a free-standing (001) film of 4 cation layers cut from tetragonal (P42/nmc) ZrO2 (indexed on a 3.6 × 3.6 × 5.2 Å cell, in-plane lattice relaxed, with areas as cut, bare) was studied in r²SCAN+rVV10 (remark: this method missed its lab check; the film left that phase as it relaxed, and what it became depends on the search), where its change from the bulk in the spacing between cation layers 1 and 2 (counted from the surface, mean of both faces) equals -5.1 % and its change from the bulk in the spacing between cation layers 2 and 3 (counted from the surface, mean of both faces) equals 7.0 %.
a free-standing Hf0.5Zr0.5O2 slab (parent phase: tetragonal P42/nmc, orientation: (001), cation layers: 6) (indices based on a 3.6 × 3.6 × 5.2 Å unit cell, layered Hf/Zr ordering, 2 adsorbed H2O per face, 26 Å² surface cell) was studied in r²SCAN+rVV10 (remark: not checked against measurements; it may have no barrier to the lower form; only metastable), where its change from the bulk in the spacing between cation layers 1 and 2 (counted from the surface, mean of both faces) equals 2.8 %, its change from the bulk in the spacing between cation layers 2 and 3 (counted from the surface, mean of both faces) equals 1.9 % and its change from the bulk in the spacing between cation layers 3 and 4 (counted from the surface, mean of both faces) equals 0.2 %.